DFT results

[r²SCAN] GdSn3 [Pm-3m], (111) surface: γ_surf = 0.47 J/m^2
[r²SCAN] (101)-oriented Ru2LaSrO6 surface [Pmn2_1]: γ_surf = 1.43 J/m^2
[r²SCAN] (114)-oriented Ni4GeSi surface [Pnma], spin polarization neglected: γ_surf = 1.73 J/m^2
[r²SCAN] NiCu2Au5 [P4/mmm], (112) surface, no spin: γ_surf = 1.12 J/m^2
[r²SCAN] Os2Ga5Si [Cmm2], (201) surface: γ_surf = 1.28 J/m^2
[r²SCAN] Ti3BN [Pnma], (201) surface: γ_surf = 2.79 J/m^2
[r²SCAN] (100)-oriented rubidium orthosilicate surface [I-4]: γ_surf = 0.27 J/m^2
[r²SCAN] (331)-oriented InCu6O8 surface [Fm-3m]: γ_surf = 0.97 J/m^2
[r²SCAN] (03-31)-oriented GaV3Si5 surface [P3_121]: γ_surf = 1.98 J/m^2
[r²SCAN] (100)-oriented orthorhombic zinc germanium dinitride surface: γ_surf = 1.83 J/m^2
[r2SCAN+rVV10] BaSn2Bi [R-3m], (10-17) surface: γ_surf = 0.55 J/m^2
[r²SCAN] K2BaGe4B14N14 [P1], (001) surface: γ_surf = 0.04 J/m^2